Relaxed structures from a DFT study of Sb on P's site at the In core of the 30° Shockley partial in InP (F-43m)

They can include metastable forms and reference structures, such as a clean host or a free molecule. Learned potentials proposed many of the starting structures, and made any amorphous part.

The defect in the dipole's cell (In288P287Sb), relaxed in r2SCAN:
576
Lattice="22.3452 -20.4671 0.9988 21.172 20.4671 -0.9253 0 0 16.707" pbc="T T T"
P 13.008 9.779 -0.405
In 27.547 7.222 -0.256
P 27.512 9.778 -0.256
In 15.435 10.626 -0.274
In 29.907 10.642 -0.34
P 17.895 6.387 -0.228
P 25.141 6.374 -0.197
In 20.313 7.227 -0.192
P 20.285 9.782 -0.205
In 22.698 10.629 -0.202
P 15.474 13.189 -0.247
P 22.701 13.185 -0.16
In 17.897 14.046 -0.168
In 25.106 14.036 -0.196
In 25.216 3.818 -0.138
P 17.98 16.603 -0.071
P 25.135 16.591 -0.111
In 20.401 17.47 -0.051
In 15.859 0.44 0.033
In 22.936 0.414 0.02
P 13.522 -0.482 0.139
In 27.987 -2.974 0.228
Sb 32.997 -3.714 0.316
In 13.548 -3.036 0.294
In 11.176 -6.569 0.486
In 32.952 -6.493 0.488
P 11.227 -4.053 0.496
P 8.737 -7.283 0.622
In 6.35 -3.006 0.741
In 35.615 -2.869 0.889
P 6.397 -0.442 0.875
In 4.064 0.469 0.997
P 42.972 -0.439 1.104
In 40.578 0.427 1.172
P 4.409 3.004 1.248
P 35.673 -0.346 1.301
In 6.86 3.831 1.307
P 6.921 6.386 1.422
In 35.929 3.885 1.521
P 9.978 -0.639 1.633
P 35.969 6.438 1.559
In 9.36 7.199 1.619
P 11.893 2.919 1.718
P 33.526 3.118 1.69
In 31.146 7.287 1.702
P 31.13 9.833 1.731
In 11.806 10.638 1.682
In 14.303 3.822 1.843
P 14.246 6.378 1.764
P 28.759 6.392 1.826
P 16.656 9.784 1.826
In 26.311 10.628 1.839
In 28.822 3.833 1.886
P 21.523 6.377 1.903
In 16.67 7.227 1.852
In 23.935 7.224 1.892
P 23.903 9.78 1.883
In 19.075 10.632 1.882
P 19.096 13.191 1.923
P 26.306 13.184 1.877
In 21.51 14.045 1.938
P 31.245 -0.414 2
P 19.182 2.975 1.952
P 26.424 2.971 1.955
In 21.595 3.822 1.966
P 21.576 16.603 2.035
In 23.984 17.47 2.004
P 24.17 -0.441 2.106
In 12.246 0.409 2.143
In 19.344 0.426 2.131
In 26.57 0.417 2.071
P 16.944 -0.429 2.183
P 19.533 -17.479 2.3
In 21.939 -16.618 2.252
P 22.006 -14.06 2.337
In 24.421 -13.211 2.342
In 21.993 -6.393 2.338
P 21.921 -3.838 2.26
In 17.099 -2.982 2.298
In 24.333 -2.992 2.266
In 33.518 0.648 2.341
In 17.2 -13.192 2.399
P 24.442 -10.652 2.372
P 17.201 -10.638 2.427
In 19.609 -9.794 2.376
In 26.863 -9.808 2.417
P 19.581 -7.238 2.357
P 26.854 -7.248 2.384
In 14.751 -6.406 2.448
P 14.706 -3.849 2.408
P 29.184 -3.838 2.373
In 29.279 -6.397 2.46
In 9.964 -3.104 2.478
In 31.57 -2.901 2.518
P 31.728 -10.695 2.562
In 12.374 -9.82 2.568
P 12.356 -7.269 2.61
P 34.179 -7.264 2.629
In 7.533 -6.436 2.718
In 36.607 -6.411 2.83
P 7.562 -3.884 2.778
In 7.828 0.429 2.805
P 36.718 -3.851 2.972
In 39.151 -3.007 3.045
P 2.981 -0.438 3.105
P 39.391 -0.455 3.249
In 0.593 0.438 3.166
In 37.01 0.403 3.372
P 8.137 2.929 3.379
P 37.108 2.98 3.581
In 10.594 3.722 3.746
P 10.586 6.305 3.73
In 34.774 7.269 3.665
In 32.382 3.987 3.803
P 32.345 6.516 3.794
In 13.006 7.198 3.84
P 13.017 9.767 3.787
In 29.925 10.658 3.831
In 27.553 7.241 3.915
P 27.523 9.796 3.918
In 15.437 10.632 3.907
P 15.462 13.195 3.936
P 15.526 2.967 3.968
P 30.027 2.997 3.971
In 17.952 3.817 4.025
In 25.214 3.824 4.034
P 17.888 6.373 3.951
P 25.149 6.381 3.977
In 20.307 7.222 3.986
P 20.287 9.78 3.97
In 22.701 10.633 3.975
P 22.718 13.193 4.015
In 17.888 14.038 4.017
In 25.126 14.053 3.979
In 30.106 0.426 4.12
P 22.812 2.971 4.061
P 17.973 16.594 4.136
P 25.196 16.615 4.063
In 20.386 17.465 4.138
P 20.577 -0.438 4.204
P 27.725 -0.445 4.199
In 15.659 0.423 4.234
In 22.97 0.419 4.185
P 23.134 -17.472 4.339
In 25.554 -16.61 4.343
In 20.714 -2.99 4.343
In 18.328 -16.62 4.401
P 25.63 -14.054 4.435
In 20.799 -13.206 4.431
P 23.204 -7.243 4.435
In 18.376 -6.396 4.449
P 18.314 -3.842 4.378
P 25.536 -3.847 4.382
In 27.947 -2.99 4.431
P 13.22 -0.437 4.369
P 18.392 -14.059 4.475
In 28.054 -13.208 4.501
P 20.812 -10.647 4.463
P 28.092 -10.645 4.516
In 16.001 -9.8 4.527
In 23.225 -9.8 4.457
P 15.974 -7.248 4.519
In 25.624 -6.402 4.461
In 13.475 -2.988 4.475
P 13.601 -10.655 4.623
In 30.521 -9.797 4.628
P 30.533 -7.223 4.567
P 32.992 -3.727 4.579
In 11.114 -6.36 4.672
In 32.952 -6.313 4.662
P 11.058 -3.768 4.689
P 8.732 -7.256 4.797
In 6.438 -2.998 4.909
In 35.464 -2.958 5.035
P 6.743 -0.439 4.999
In 4.299 0.43 5.139
In 33.598 0.651 5.138
P 42.896 -0.442 5.298
In 40.508 0.431 5.381
P 4.449 2.984 5.414
P 35.852 -0.461 5.49
In 6.886 3.819 5.463
P 6.935 6.381 5.584
In 35.953 3.901 5.685
P 35.977 6.449 5.744
In 9.366 7.207 5.785
In 11.798 10.673 5.841
P 11.842 2.884 5.925
P 33.566 3.105 5.861
P 14.235 6.351 5.95
In 31.138 7.299 5.9
P 31.127 9.842 5.912
In 14.276 3.789 6.034
In 28.804 3.849 6.035
P 28.751 6.405 6.002
In 16.66 7.214 6.028
P 16.654 9.774 6.002
In 26.309 10.624 6.014
P 19.188 2.974 6.125
P 26.411 2.976 6.13
In 21.599 3.822 6.14
P 21.526 6.376 6.077
In 23.936 7.222 6.064
P 23.903 9.777 6.058
In 19.075 10.624 6.058
P 19.1 13.182 6.097
P 26.3 13.177 6.059
In 21.514 14.043 6.11
P 31.465 -0.377 6.177
P 21.589 16.601 6.203
In 23.994 17.48 6.163
P 16.965 -0.44 6.278
P 24.139 -0.443 6.3
In 19.358 0.425 6.264
In 26.528 0.422 6.27
In 21.928 -16.613 6.433
P 21.911 -3.84 6.449
P 19.519 -17.477 6.48
P 22.003 -14.055 6.514
In 24.416 -13.197 6.52
P 24.447 -10.64 6.548
P 19.578 -7.238 6.543
In 21.989 -6.394 6.52
P 14.706 -3.859 6.534
P 29.252 -3.811 6.526
In 17.097 -2.991 6.452
In 24.319 -2.993 6.455
In 17.207 -13.188 6.577
P 17.202 -10.634 6.613
In 19.61 -9.793 6.558
In 26.869 -9.795 6.596
P 26.865 -7.234 6.56
In 14.756 -6.413 6.605
In 29.289 -6.373 6.634
In 31.677 -2.902 6.587
In 12.104 0.401 6.565
P 31.731 -10.685 6.735
In 12.374 -9.825 6.703
P 12.358 -7.276 6.699
P 34.165 -7.221 6.778
In 7.528 -6.451 6.906
In 9.929 -3.102 6.917
In 36.598 -6.401 7.021
P 7.532 -3.904 6.999
P 36.654 -3.843 7.138
In 39.094 -2.992 7.215
P 3.014 -0.425 7.193
In 7.685 0.449 7.232
In 0.618 0.438 7.285
P 39.318 -0.44 7.467
In 36.926 0.454 7.615
P 8.093 2.967 7.58
P 9.934 -0.629 7.744
P 37.102 3.01 7.766
In 34.759 7.283 7.843
In 10.563 3.745 7.941
In 32.362 3.905 7.95
P 10.578 6.323 7.906
P 13.01 9.788 7.948
P 32.351 6.459 7.96
In 12.999 7.215 8.011
In 29.907 10.644 8.012
P 15.558 2.969 8.141
P 29.993 3.01 8.125
P 17.897 6.385 8.127
In 27.542 7.231 8.097
P 20.289 9.78 8.148
P 27.51 9.784 8.097
In 15.438 10.632 8.08
P 15.47 13.193 8.109
In 30.171 0.462 8.202
P 22.805 2.97 8.242
In 17.969 3.834 8.197
In 25.21 3.823 8.215
P 25.139 6.378 8.157
In 20.316 7.225 8.161
In 22.701 10.627 8.152
P 22.704 13.183 8.193
In 17.895 14.042 8.186
In 25.109 14.036 8.157
P 25.141 16.59 8.242
P 27.777 -0.43 8.337
P 17.972 16.6 8.283
In 20.395 17.471 8.302
P 20.526 -0.433 8.39
In 15.86 0.437 8.386
In 22.929 0.417 8.372
P 23.143 -17.473 8.505
In 25.564 -16.612 8.501
P 25.567 -3.836 8.548
In 20.687 -2.985 8.521
P 13.523 -0.482 8.493
In 18.332 -16.617 8.586
P 25.634 -14.055 8.6
In 20.8 -13.205 8.611
P 20.818 -10.646 8.64
In 23.231 -9.797 8.636
P 23.213 -7.24 8.611
In 18.359 -6.392 8.628
In 25.631 -6.393 8.635
P 18.284 -3.835 8.558
In 13.548 -3.037 8.647
In 27.986 -2.976 8.581
P 18.394 -14.057 8.655
In 28.062 -13.22 8.667
P 28.093 -10.654 8.69
In 15.983 -9.795 8.705
P 15.952 -7.239 8.701
P 30.53 -7.226 8.742
P 32.984 -3.743 8.713
P 13.572 -10.627 8.801
In 30.519 -9.799 8.803
In 11.177 -6.569 8.839
In 32.953 -6.323 8.837
P 11.227 -4.053 8.849
P 8.737 -7.282 8.975
In 6.355 -3.005 9.094
In 35.422 -2.928 9.214
P 6.399 -0.442 9.228
In 4.067 0.472 9.351
P 42.968 -0.438 9.458
In 40.572 0.424 9.528
P 35.623 -0.395 9.64
P 4.412 3.006 9.601
In 6.863 3.835 9.659
P 6.924 6.391 9.774
In 35.926 3.887 9.874
P 35.968 6.438 9.913
P 9.979 -0.639 9.986
P 33.52 3.13 10.039
In 9.362 7.207 9.97
In 11.799 10.672 10.016
P 11.894 2.919 10.07
P 14.25 6.374 10.111
In 31.143 7.289 10.054
P 31.129 9.835 10.084
In 14.305 3.819 10.194
In 28.815 3.842 10.23
P 28.756 6.399 10.176
In 16.672 7.227 10.204
In 23.935 7.224 10.247
P 16.659 9.784 10.177
P 23.904 9.78 10.239
In 19.078 10.63 10.234
In 26.311 10.63 10.195
P 26.306 13.185 10.232
P 31.257 -0.445 10.32
P 19.181 2.975 10.306
P 26.419 2.975 10.305
In 21.594 3.822 10.321
P 21.524 6.377 10.258
P 19.099 13.188 10.274
In 21.512 14.043 10.29
In 26.561 0.42 10.412
P 21.583 16.601 10.379
In 23.989 17.47 10.353
P 16.944 -0.43 10.538
P 24.162 -0.44 10.455
In 12.247 0.408 10.496
In 19.343 0.426 10.486
In 21.938 -16.618 10.606
P 21.912 -3.839 10.61
In 24.321 -2.991 10.611
P 19.533 -17.482 10.655
P 22.007 -14.06 10.69
In 24.422 -13.209 10.695
P 24.445 -10.65 10.725
In 19.608 -9.795 10.729
P 19.579 -7.24 10.711
P 26.855 -7.246 10.736
In 21.99 -6.394 10.691
P 29.224 -3.834 10.699
In 17.098 -2.982 10.653
In 31.647 -2.947 10.712
In 33.505 0.661 10.676
In 17.198 -13.193 10.752
P 17.2 -10.639 10.78
In 26.866 -9.806 10.769
In 14.751 -6.406 10.802
In 29.276 -6.391 10.808
P 14.705 -3.849 10.763
In 9.966 -3.104 10.832
P 31.73 -10.685 10.913
In 12.373 -9.818 10.921
P 12.355 -7.268 10.964
P 34.166 -7.22 10.955
In 7.534 -6.436 11.072
P 7.563 -3.884 11.133
In 36.601 -6.398 11.185
In 7.829 0.43 11.158
P 36.661 -3.838 11.287
In 39.11 -3.008 11.376
P 2.982 -0.438 11.456
In 0.594 0.438 11.517
P 39.371 -0.458 11.598
In 36.977 0.373 11.713
P 8.137 2.929 11.731
P 37.098 2.959 11.927
In 34.772 7.271 12.017
In 10.594 3.722 12.098
P 10.586 6.305 12.079
P 32.342 6.519 12.147
P 13.019 9.765 12.11
In 32.377 3.991 12.154
In 13.007 7.197 12.181
In 29.925 10.657 12.186
P 15.526 2.967 12.322
P 30.023 2.995 12.304
P 17.888 6.373 12.305
P 25.15 6.381 12.332
In 20.307 7.223 12.341
In 27.554 7.24 12.271
P 20.287 9.78 12.325
P 27.523 9.795 12.273
In 15.436 10.635 12.255
In 22.701 10.633 12.33
P 15.462 13.199 12.284
In 25.126 14.053 12.334
In 30.093 0.424 12.424
P 22.812 2.971 12.416
In 17.953 3.817 12.379
In 25.215 3.824 12.388
P 22.718 13.193 12.369
In 17.888 14.038 12.363
P 25.196 16.615 12.416
P 27.715 -0.447 12.535
In 22.97 0.419 12.538
P 17.977 16.595 12.452
In 20.388 17.465 12.475
P 20.577 -0.438 12.559
In 15.659 0.423 12.589
P 23.135 -17.472 12.691
In 25.554 -16.61 12.696
P 25.53 -3.851 12.717
P 18.313 -3.842 12.733
In 20.714 -2.99 12.698
In 27.938 -2.993 12.741
P 13.22 -0.437 12.723
In 18.317 -16.628 12.751
P 18.387 -14.065 12.828
P 25.63 -14.054 12.788
In 20.795 -13.21 12.784
P 20.81 -10.65 12.816
In 23.223 -9.803 12.809
P 23.202 -7.246 12.787
In 18.376 -6.396 12.802
In 25.621 -6.405 12.812
P 32.993 -3.726 12.836
In 13.475 -2.988 12.83
In 28.055 -13.208 12.854
P 28.092 -10.646 12.869
In 16 -9.799 12.88
P 15.973 -7.248 12.873
P 30.533 -7.225 12.915
P 13.6 -10.653 12.976
In 30.522 -9.799 12.983
In 11.114 -6.36 13.026
In 32.951 -6.312 13.012
P 11.058 -3.768 13.044
P 8.732 -7.256 13.152
In 6.438 -2.998 13.262
In 35.458 -2.959 13.389
P 6.743 -0.439 13.351
In 4.298 0.428 13.491
In 33.589 0.662 13.473
P 42.892 -0.442 13.645
In 40.503 0.431 13.726
P 4.447 2.982 13.767
In 6.885 3.815 13.816
P 35.833 -0.461 13.85
P 6.933 6.376 13.937
In 35.951 3.901 14.028
P 35.976 6.449 14.094
In 9.365 7.199 14.137
P 33.563 3.11 14.212
In 11.809 10.639 14.175
P 11.841 2.884 14.278
P 14.232 6.354 14.297
In 31.139 7.296 14.256
P 31.127 9.84 14.267
In 14.274 3.791 14.385
In 28.81 3.836 14.384
P 21.526 6.376 14.432
P 28.754 6.395 14.354
In 16.658 7.215 14.379
In 23.937 7.221 14.42
P 16.651 9.776 14.351
P 23.902 9.777 14.414
In 19.072 10.627 14.411
In 26.309 10.622 14.37
P 19.098 13.185 14.448
P 26.299 13.177 14.414
P 31.428 -0.322 14.493
P 19.189 2.975 14.479
P 26.415 2.972 14.481
In 21.601 3.821 14.496
In 21.512 14.045 14.462
P 21.583 16.603 14.549
In 23.991 17.479 14.514
P 16.966 -0.439 14.634
In 19.36 0.425 14.62
In 26.531 0.418 14.616
In 31.566 -2.842 14.739
P 24.142 -0.445 14.651
P 19.517 -17.478 14.829
In 21.925 -16.615 14.783
P 21.917 -3.84 14.801
P 29.196 -3.822 14.846
In 17.099 -2.99 14.808
In 24.328 -2.995 14.803
P 22 -14.057 14.867
In 17.206 -13.188 14.929
In 24.413 -13.2 14.872
P 24.442 -10.643 14.9
In 19.61 -9.793 14.91
In 26.864 -9.8 14.948
P 19.579 -7.238 14.896
P 26.861 -7.239 14.912
In 21.99 -6.395 14.873
P 14.707 -3.859 14.888
In 12.103 0.401 14.918
P 17.202 -10.634 14.965
In 14.757 -6.413 14.959
In 29.288 -6.386 14.98
P 31.731 -10.695 15.087
In 12.374 -9.826 15.057
P 12.358 -7.277 15.053
P 34.182 -7.265 15.104
In 7.527 -6.451 15.261
In 9.928 -3.102 15.272
In 36.603 -6.401 15.376
P 7.53 -3.904 15.353
P 36.707 -3.841 15.469
In 39.134 -2.995 15.543
P 3.012 -0.426 15.545
In 0.615 0.436 15.634
In 7.684 0.447 15.585
P 39.327 -0.441 15.816
P 8.092 2.965 15.934
In 36.942 0.474 15.954
P 9.933 -0.629 16.097
P 37.106 3.025 16.111
In 34.76 7.281 16.196
In 10.562 3.743 16.295
In 32.366 3.9 16.309
P 10.576 6.32 16.26
P 32.352 6.455 16.316
In 13 7.209 16.364
P 15.556 2.973 16.495
P 29.996 3.005 16.482
In 17.968 3.836 16.55
In 30.164 0.455 16.567
P 22.809 2.967 16.596
P 20.531 -0.433 16.745
P 27.773 -0.432 16.692
P 23.138 -17.476 16.856
In 18.337 -16.611 16.936
In 25.56 -16.619 16.854
P 18.29 -3.834 16.912
P 25.568 -3.839 16.902
In 20.696 -2.985 16.875
P 18.395 -14.053 17.007
P 25.626 -14.064 16.953
In 20.802 -13.203 16.964
In 28.053 -13.236 17.021
P 28.075 -10.675 17.043
P 20.818 -10.645 16.994
In 23.231 -9.797 16.989
P 23.213 -7.24 16.965
In 18.361 -6.391 16.981
In 25.632 -6.395 16.99
In 15.984 -9.795 17.059
P 30.5 -7.272 17.095
P 15.953 -7.239 17.054
P 13.573 -10.629 17.154
In 30.499 -9.836 17.157
